Computed values

- WMoSe4 (Pm), carriers: electrons: a model fitted to full electron-phonon transport (PBEsol, on bands fitted to HSE06's, with spin-orbit coupling) maximum n-type power factor (direction-averaged, from a model fitted to full matrix elements) 75 μW/(cm K²)
- orthorhombic cadmium orthoborate (Cd3(BO3)2) (Pnnm, orthorhombic), carriers: electrons: a model fitted to full electron-phonon transport (PBEsol, on bands fitted to HSE06's) maximum n-type power factor (direction-averaged, from a model fitted to full matrix elements) 2.2 μW/(cm K²)
- CuPt-type InGaP2, carriers: electrons: a model fitted to full electron-phonon transport (PBEsol, on bands fitted to HSE06's) maximum n-type power factor (direction-averaged, from a model fitted to full matrix elements) 15 μW/(cm K²)